First-principles data

Compound; Symmetry; System; Method; Result
layered perovskite distrontium ruthenate; #139; at p = 15 GPa; AM05; electronic density of states near the Fermi level (within about 0.2 eV) 0.427 states/eV per atom
double perovskite Ba2CdReO6; -; -; r²SCAN; "electronic density of states near the Fermi level (within about 0.2 eV) 0.482 states/eV per atom; spin polarisation in the vicinity of the Fermi level 99.85 %; largest single-site spin moment (m_max) 0.796 Bohr magnetons"
Hf1 Se6 Ti1 Zr1; #8; -1% uniaxial strain parallel to [100]; GAM; electronic density of states near the Fermi level (within about 0.2 eV) 0.141 states/eV per atom
Ni1 O6 Sc2 V1; #146; -; PBEsol; "electronic density of states near the Fermi level (within about 0.2 eV) 0.419 states/eV per atom; spin polarisation in the vicinity of the Fermi level -100 %; largest single-site spin moment (m_max) 1.289 Bohr magnetons"
HfGe2; Cmcm; -; HSE06; electronic density of states near the Fermi level (within about 0.2 eV) 0.239 states/eV per atom
N3 Ti2 Zr1; #139; -2.25% uniaxial strain parallel to [110]; WC; electronic density of states near the Fermi level (within about 0.2 eV) 0.383 states/eV per atom
Ge1 Mn2 Ni1; #123; -; r²SCAN; "electronic density of states near the Fermi level (within about 0.2 eV) 0.536 states/eV per atom; Fermi-surface average of vF 4.937 10⁵ m/s; spin polarisation in the vicinity of the Fermi level -9.10 %; largest single-site spin moment (m_max) 3.708 Bohr magnetons"
Mo5 Ta1 Ti1 V1; #107; -; LDA; electronic density of states near the Fermi level (within about 0.2 eV) 0.674 states/eV per atom